Simulation summary

According to GGA-PBE, Sr3PbF8 (strontium lead fluoride) in #221 (constrained to the Ca3PbF8 lattice) has a mean distance to the nearest neighbour of 2.437 Å and a mean distance from the Sr site to its 8 nearest neighbours of 2.433 Å. According to PBE+D3(BJ), Mo3 S3 Se5 W1 in #156 ((0001) in-plane biaxial strain of +2.4%, no out-of-plane cell relaxation) has a mean distance to the nearest neighbour of 2.485 Å, a shortest distance from S to its first shell of neighbours of 2.428 Å and a longest distance from S to its first shell of neighbours of 2.434 Å.